HSE06-D3(BJ)//r2SCAN+rVV10 run on hydroxylated m-ZrO2(-111) with 4.5 × 10¹⁴ bridging OH/cm², reaction MoCl5 → MoCl4* + Cl* at a full inhibitor layer of butanal (bound by butanal + H* → C4H9O*; 3.0 per nm²), less one molecule per cell,, in-plane cell area 1.33 nm² (remark: not checked against measurements; in the adsorbed product the ligand only bridges to the surface; other bonds change too) finished: reaction energy (from the separated reactants to the adsorbed products) = -3.87 eV
transition-state theory on rev-vdW-DF2//r2SCAN+rVV10 run on clean Cu(111), reaction [C3H3N2]* + Ru(tmm)(CO)3 → [C3H3N2]Ru(tmm)(CO)2* + CO (Ru(tmm)(CO)3 = tricarbonyl(trimethylenemethane)ruthenium) at a full inhibitor layer of imidazole (bound by imidazole → C3H3N2* + ½ H2; 6.1 per nm²), at a gas pressure of 10 Pa, in a 1.48 nm² simulation cell (remark: not checked against measurements; from a constrained structure, not a true saddle; with estimated vibrations) finished: Arrhenius activation energy of the reaction from the adsorbed state (250 °C) = 3.09 eV, log10 of the rate constant of the reaction from the adsorbed state in s⁻¹ (250 °C) = -17.2, log10 of the reaction probability per collision (250 °C) = -32.1
ωB97M-V//r2SCAN+rVV10 run on amorphous Al2O3 with 7.2 OH per nm², carrying the product of Ru(chd)(CO)3 → Ru(chd)(CO)2* + CO, reaction Ru(chd)(CO)2* + H2 → Ru(chd)(CO)(H2)* + CO, 1.11 nm² cell (remark: not checked against measurements; one patch of a glass that a learned potential made; the ligand could probably leave far faster unaided; the slab has a lower form) finished: activation barrier (from the adsorbed state) = 1.64 eV, transition-state energy (relative to the separated reactants) = 1.51 eV
r2SCAN+rVV10 run on amorphous WO3 with 4.1 × 10¹⁴ OH/cm² (model of W native oxide), H2 adsorbed on a full inhibitor layer of ethanol (bound by EtOH + OH* → C2H5O* + H2O; 3.4 per nm²), in-plane cell area 1.46 nm² (remark: this method missed its lab check on layers' densities and losses; one patch of a glass that a learned potential made) finished: molecular adsorption energy (negative if bound) = -0.10 eV
optB88-vdW//r2SCAN+rVV10 run on bare Ru(0001), reaction Ru(tmm)(CO)3 → Ru(tmm)(CO)2* + CO* (Ru(tmm)(CO)3 = tricarbonyl(trimethylenemethane)ruthenium) at a full inhibitor layer of p-toluidine (bound by toluidine → C7H8N* + ½ H2; 1.9 per nm²), less one molecule per cell,, 1.57 nm² cell (remark: not checked against measurements) finished: reaction energy (from the separated reactants to the adsorbed products) = -3.41 eV
r2SCAN+rVV10 run on bare Mo(110), reaction MoF6 → MoF4* + F* + F* at a full inhibitor layer of pyridine (bound by pyridine → C5H4N* + ½ H2; 4.6 per nm²), less one molecule per cell,, 1.54 nm² cell (remark: not checked against measurements; an unconfirmed saddle; the inhibitors move aside, over an unknown barrier) finished: transition-state energy (relative to the separated reactants) = -3.14 eV
optB88-vdW//r2SCAN+rVV10 run on amorphous RuO2 film on Ru(0001) bearing 3.8 OH/nm² (model of the native oxide on Ru), reaction MoCl5 → MoCl4* + Cl* at a full inhibitor layer of aniline (bound by aniline + OH* → C6H6N* + H2O; 3.8 per nm²), in-plane cell area 1.57 nm² (remark: not checked against measurements; from a constrained structure, not a true saddle; its electronic state is in doubt; one patch of a glass that a learned potential made; the top may be a constrained point on the way into the layer) finished: transition-state energy (relative to the separated reactants) = -0.09 eV, shift of the transition-state energy by the inhibitor (inhibited less uninhibited surface, each at its best site) = 1.90 eV
transition-state theory on r2SCAN+rVV10 run on amorphous SiO2 with 4.1 OH per nm², (cyclopentadienyl)tris(dimethylamido)hafnium adsorbed on a full inhibitor layer of CF3COOH (bound by CF3COOH + OH* → C2O2F3* + H2O; 3.4 per nm²), less one molecule per cell,, 1.45 nm² cell, gas at 10 Pa (remark: not checked against measurements; one patch of a glass that a learned potential made; the slab has a lower form; with estimated vibrations) finished: log10 of the equilibrium fractional coverage by the intact molecule, ignoring reactions (250 °C) = -8.4
r2SCAN+rVV10 run on Si(100)-(2×1), with one H on each dimer atom, carrying the product of Si-H* + MoO2Cl2 → Si-MoO2Cl* + HCl (with one of its O inserted into a bond of the surface), reaction MoOCl(μ-O)* + H2 → MoHO(μ-O)* + HCl, in-plane cell area 1.18 nm² (remark: not checked against measurements; the precursor's own reaction is doubtful) finished: desorption energy of the gaseous product = 0.58 eV
transition-state theory on rev-vdW-DF2//r2SCAN+rVV10 run on amorphous MoO3, OH coverage 4.1 nm⁻² (native MoOx model), reaction O-H* + MoO2Cl2 → O-MoO2Cl* + HCl at a full inhibitor layer of bis(dimethylamino)dimethylsilane (bound by SiMe2(NMe2)2 + H* → SiC4H12N* + C2H7N; 2.0 per nm²), at a gas pressure of 10 Pa, in a 1.46 nm² simulation cell (remark: not checked against measurements; from a constrained structure, not a true saddle; one patch of a glass that a learned potential made; with estimated vibrations) finished: Arrhenius activation energy of the reaction from the adsorbed state (400 °C) = 0.79 eV, log10 of the rate constant of the reaction from the adsorbed state in s⁻¹ (400 °C) = 7.3, log10 of the reverse rate constant in s⁻¹ (400 °C) = 10.4, log10 of the reaction probability per collision (400 °C) = -6.5
r2SCAN+rVV10 run on aminated m-HfO2(001) with 3.8 bridging NH2/nm² and 3.8 bridging OH/nm², reaction O-H* + Ru(tmm)(CO)3 → O-Ru(CO)3(tmm·H)* (Ru(tmm)(CO)3 = tricarbonyl(trimethylenemethane)ruthenium), in-plane cell area 1.06 nm² (remark: this method missed its lab check on barriers; a lower path may exist; a lower, reacted state exists; crowded by its periodic images; the slab has a lower form) finished: activation barrier (from the adsorbed state) = 2.56 eV
r2SCAN+rVV10 run on clean W(110), tetraisopropoxohafnium adsorbed on a full inhibitor layer of butanethiol (bound by BuSH → C4H9S* + ½ H2; 6.1 per nm²), less one molecule per cell,, in-plane cell area 1.48 nm² (remark: not checked against measurements; the reference layer relaxed to a lower form) finished: molecular adsorption energy (negative if bound) = -0.75 eV
r2SCAN+rVV10 run on uncovered cubic TaN(100) in a distorted form, inhibitor layer of acetic acid (bound by AcOH → C2H3O2* + ½ H2), in-plane cell area 1.54 nm² (remark: this method missed its lab check on layers' densities and losses; its electronic state is in doubt; r2SCAN+rVV10's magnetism here may be an artefact) finished: saturation coverage (until sites run out or further molecules gain over 1.3 eV less than the first) = 5.2 molecules per nm²
transition-state theory on ωB97M-V//r2SCAN+rVV10 run on a-Si3N4 with an areal density of 4.3 per nm² for NH2 and 4.3 per nm² for NH, reaction N-H* + Ru(EtCp)2 → N-Ru(EtCp)* + EtCpH (Ru(EtCp)2 = bis(ethylcyclopentadienyl)ruthenium) at a full inhibitor layer of phenol (bound by phenol → C6H5O* + H*; 1.7 per nm²), less one molecule per cell,, at a gas pressure of 10 Pa, in a 1.16 nm² simulation cell (remark: not checked against measurements; its edge-sharing tetrahedra may be unusually reactive; one patch of a glass that a learned potential made; the slab has a lower form; with estimated vibrations) finished: Arrhenius activation energy of desorption of the gaseous product (250 °C) = 1.12 eV, log10 of the rate constant of desorption of the gaseous product in s⁻¹ (250 °C) = 7.6
r2SCAN+rVV10 run on clean Co(0001), reaction CoCp(CO)2 → Co(C5H5)(CO)* + CO* (CoCp(CO)2 = dicarbonyl(cyclopentadienyl)cobalt) at a full inhibitor layer of acetylacetone (enol) (bound by Hacac → C5H7O2* + ½ H2; 2.7 per nm²), less one molecule per cell,, in-plane cell area 1.47 nm² (remark: not checked against measurements; from a constrained structure, not a true saddle) finished: transition-state energy (relative to the separated reactants) = -1.85 eV, activation barrier (from the adsorbed state) = 0.43 eV, shift of the transition-state energy by the inhibitor (inhibited less uninhibited surface, each at its best site) = 0.67 eV
rev-vdW-DF2//r2SCAN+rVV10 run on hydroxylated wurtzite ZnO(0001), with 5.6 bridging OH per nm², reaction C3H9OSi* + H* → C3H10OSi at a full inhibitor layer of (dimethylamino)trimethylsilane (bound by SiMe3(NMe2) + H* → SiC3H9* + C2H7N; 2.8 per nm²), 1.44 nm² cell (remark: r2SCAN+rVV10 missed its lab check on layers' densities and losses; the polar slab has an unscreened field; the saddle may be that of another motion) finished: activation barrier = 1.36 eV
transition-state theory on r2SCAN+rVV10 run on bare TiN(100), trimethylgallium adsorbed on a full inhibitor layer of aniline (bound by aniline → C6H6N* + ½ H2; 4.5 per nm²), 1.78 nm² cell, gas at 10 Pa (remark: not checked against measurements; with estimated vibrations) finished: log10 of the equilibrium fractional coverage by the intact molecule, ignoring reactions (250 °C) = -8.1
transition-state theory on optB88-vdW//r2SCAN+rVV10 run on clean NiSi(010) (Pnma setting, b the shortest axis), reaction RuCp2 → C10H9Ru* + H* (by C-H scission; RuCp2 = bis(cyclopentadienyl)ruthenium), at a gas pressure of 10 Pa, in a 1.13 nm² simulation cell (remark: r2SCAN+rVV10 missed its lab check on sticking probabilities; a higher saddle may lie on the way; crowded by its periodic images; the slab has a lower form; with estimated vibrations) finished: log10 of the reverse rate constant in s⁻¹ (250 °C) = 4.9, log10 of the reaction probability per collision (250 °C) = 0.0
optB88-vdW//r2SCAN+rVV10 run on bare CoSi2(111), ending in a Si-Co-Si trilayer, reaction MoF6 → MoF5* + F*, 1.10 nm² cell (remark: r2SCAN+rVV10 missed its lab check on barriers; a higher saddle may lie on the way; a lower path may exist; a structure isn't fully relaxed; includes a rearrangement of the surface; other bonds change too; the adsorbed molecule has a nearly broken bond; the saddle covers only part of the step; the saddle may be that of another motion) finished: activation barrier (from the adsorbed state) = 0.03 eV
optB88-vdW//r2SCAN+rVV10 run on wurtzite CoO(0001) with 5.7 bridging OH per nm² (a model of cobalt's native oxide), carrying the product of Ru(dmbd)(CO)3 → Ru(dmbd)(CO)2* + CO, reaction Ru(dmbd)(CO)2* + H2 → Ru(dmbd)(CO)(H2)* + CO, in-plane cell area 1.40 nm² (remark: not checked against measurements; a higher saddle may lie on the way; a lower path may exist; other bonds change too; the ligand could probably leave far faster unaided; this method nearly closes the oxide's gap) finished: activation barrier (from the adsorbed state) = 1.18 eV, transition-state energy (relative to the separated reactants) = 1.07 eV
transition-state theory on optB88-vdW//r2SCAN+rVV10 run on clean Ir(111), reaction SiC5H14N* → SiC4H12N* + CH* + H* at a full inhibitor layer of (dimethylamino)trimethylsilane (bound by SiMe3(NMe2) → SiC5H14N* + ½ H2; 1.9 per nm²), in-plane cell area 1.59 nm² (remark: r2SCAN+rVV10 missed its lab check on layers' densities and losses; faster ways of decomposing weren't searched; other bonds change too; the product can fall back, so it assumes a further step that takes 1 s; the products may lie far above their lowest places; with estimated vibrations) finished: log10 of the net rate per site in s⁻¹, ignoring competing reactions (150 °C) = 6.7, log10 of the net rate per site in s⁻¹, ignoring competing reactions (250 °C) = 7.8, log10 of the net rate per site in s⁻¹, ignoring competing reactions (350 °C) = 7.1, log10 of the net rate per site in s⁻¹, ignoring competing reactions (450 °C) = 6.0